DFT results

r2SCAN+rVV10 gives a single copper adatom on W(110) whose surface layer is a quarter Ga (remark: the added element's arrangement is assumed) a nearest W neighbor distance at the minimum-energy binding site of 2.51 angstrom, a height h at the preferred adsorption site, above the top atom of the clean surface of 1.50 angstrom, a Bader charge in the most favourable adsorption site of -0.24 e and an abs(ms) of the adatom from Hirshfeld partitioning, lowest-energy adsorption site of 0.00 μ_B.